Calculated properties

| Formula | Theory | Remark | Result |
|---|---|---|---|
| glassy Hf19.2Zr12.5Sc2O66.3 | r²SCAN with HSE06's shift | a learned potential made the glass | calculated Tauc gap 5.337 eV; refractive index at 633 nm 2.110 |
| amorphous Al3O3N | r2SCAN meta-GGA | a learned potential made the glass | static dielectric constant 9.03; electronic dielectric constant 3.19 |